HfWO₄ (space group Pc, no. 7), at 7.5 GPa by DFT-PBEsol → length of lattice vector a 4.948 Å, b-axis length 4.972 Å, c 5.237 Å, calculated density 11.25 g/cm^3, mean nearest-neighbour distance 2.022 Å, average nearest-neighbor distance at the 7-coordinate W site 2.055 Å